Simulation summary

r2SCAN run on a-InGaZnO4, O atom (bonded to 2 In, 1 Ga and 1 Zn; 2.89 Å from the defect) at interstitial H (charge -1; as H on metal; nearest metals Ga at 1.8 Å, In at 1.9 Å, Ga at 2.7 Å, Zn at 3.0 Å and In at 3.1 Å) (remark: not checked against measurements; a learned potential made the glass; usually not the lowest form at this charge; without the cell's charged background, about 0.2 eV higher per unit of positive charge; with the core hole its sign may differ) finished: initial-state O 1s binding-energy shift (relative to its element's mean in the defect-free film) = 0.01 eV, initial-state O 1s binding-energy shift (relative to the same atom without the defect) = 0.02 eV